Computed values

At the a test of r2SCAN+U's magnetic order (no splitting calculated) level, orthorhombic FeSnO3(OH) [Pmc21] shows a mean altermagnetic splitting in HSE06 of 0.000 eV.
At the a test of r2SCAN's magnetic order (no splitting calculated) level, cubic calcium cobalt hydride (CaCoH3) [Pm-3m] shows a mean altermagnetic splitting in HSE06 of 0.000 eV.
At the a test of r2SCAN+U's magnetic order (no splitting calculated) level, monoclinic manganese iron chloride (Mn2FeCl6) [C2/m] shows a mean altermagnetic splitting in HSE06 of 0.000 eV.
According to a test of r2SCAN+U's magnetic order (no splitting calculated), monoclinic Na2CoSiO4 [Pc] has a mean altermagnetic splitting in HSE06 of 0.000 eV.
According to a test of r2SCAN+U's magnetic order (no splitting calculated), monoclinic potassium cobalt fluoride (K3CoF6) [P21/c] has a mean altermagnetic splitting in HSE06 of 0.000 eV.
At the a study of an altermagnet's splitting in HSE06 (with r2SCAN+U's k-mesh correction) level, tetragonal silver palladium chromium fluoride (AgPdCrF6) [P42nm] shows a mean altermagnetic splitting in HSE06 of 0.023 eV.
At the a test of r2SCAN+U's magnetic order (no splitting calculated) level, tetragonal vanadium technetium oxide (VTcO4) [I41md] shows a mean altermagnetic splitting in HSE06 of 0.000 eV.
At the a test of r2SCAN+U's magnetic order (no splitting calculated) level, orthorhombic cesium cobalt chromium fluoride (CsCoCrF6) [Imma] shows a mean altermagnetic splitting in HSE06 of 0.000 eV.
According to a study of an altermagnet's splitting in HSE06 (with r2SCAN+rVV10's k-mesh correction), monoclinic CuFeO(AsO4) [C2/c] has a mean altermagnetic splitting in HSE06 of 0.083 eV.
At the a study of an altermagnet's splitting in HSE06 (with r2SCAN+U's k-mesh correction) level, tetragonal cobalt manganese fluoride (CoMn2F6) [P42/mnm] shows a mean altermagnetic splitting in HSE06 of 0.046 eV.
According to a study of an altermagnet's splitting in HSE06 (with r2SCAN+rVV10's k-mesh correction), CrVO4-type FePO4 (remark: from a coarse k-mesh) has a mean altermagnetic splitting in HSE06 of 0.035 eV.
At the a test of r2SCAN's magnetic order (no splitting calculated) level, hexagonal CsCo2O(BO3) [P-62c] shows a mean altermagnetic splitting in HSE06 of 0.000 eV.
At the a study of an altermagnet's splitting in HSE06 (with r2SCAN's k-mesh correction) level, NaFe(TeO3)2 [P21/c] (remark: from a coarse k-mesh) shows a mean altermagnetic splitting in HSE06 of 0.040 eV.
According to a study of an altermagnet's splitting in HSE06 (with r2SCAN+U's k-mesh correction), Ba4Cu3MnO8 [P42/mmc] (remark: from a coarse k-mesh) has a mean altermagnetic splitting in HSE06 of 0.100 eV.
According to a study of an altermagnet's splitting in HSE06 (with r2SCAN's k-mesh correction), monoclinic sodium manganese chloride (Na3Mn2Cl8) [C2/c] (remark: from a coarse k-mesh) has a mean altermagnetic splitting in HSE06 of 0.022 eV.
At the a test of r2SCAN's magnetic order (no splitting calculated) level, LiRh2O4 [Fd-3m] shows a mean altermagnetic splitting in HSE06 of 0.000 eV.